DFT results

DFT (PBEsol) run on OH-terminated α-cristobalite SiO2(101) with 4.9 single Si-OH groups per nm², band of the torsion of OH bonded to Si (one mode per cell) at the reacting site before the step O-HfCl3* + NH3 → O-HfCl2(NH2)* + HCl (earlier: HfCl4 binds at O-H and loses Cl as HCl), supercell cross-section 1.6 nm² (remark: not checked against measurements; rough, from few k-points) finished: infrared intensity per cell, sum of the two in-plane polarizations = 110 km/mol
DFT (PBEsol) run on fully passivated Si(100)-2×1 with one NH2 on each dimer atom along one side of the row and one H on each along the other, band of the antisymmetric C-H stretch of CH3 bonded to Si (6 modes per cell) at the reacting site after the step N-H* + SiMe3(NMe2) → N-SiMe3* + HNMe2, supercell cross-section 1.2 nm² (remark: not checked against measurements; the product may have lower forms) finished: surface-normal component of the infrared intensity per cell = 13 km/mol